DFT results

We ran PET-OMat-S (machine-learned potential) on the lithium magnesium nickel hydride Li2MgNi3H9 (space group P-3m1) (biaxial ε∥ = +1.5%, (0001) plane) and found that its volume is 7.1 Å^3/atom.